Q: What does r2SCAN on r2SCAN+rVV10 geometries give for a slab model of the orthorhombic Pca21 HfO₂ (100) surface (free-standing, 6 cation layers) (polar axis c, 1×2 cell, bare, doped with 1 Ta for Hf and 1 N for O per 51 Å² cell, dopants in the middle layers) (remark: not checked against measurements; the doped film is only metastable)?
A: The dissolution energy of monoclinic TaON in the host, releasing monoclinic HfO₂ is 0.511 eV per Ta and the absolute value of the change in the vacuum potential jump on dopant incorporation is 0.05 eV.

Task: estimate the r2SCAN on r2SCAN+rVV10 geometries result for a free-standing (110) film of 6 cation layers cut from rutile (P42/mnm) TiO2 (2×1 cell, bare, doped with 1 Ta for Ti and 1 N for O per 38 Å² cell, dopants in the outermost cation layer) (remark: not checked against measurements).
Answer: solution energy (taking up monoclinic TaON and giving off rutile TiO2) 0.264 eV per Ta and doping-induced change in the vacuum level difference (dopant-side surface minus opposite surface) -0.28 eV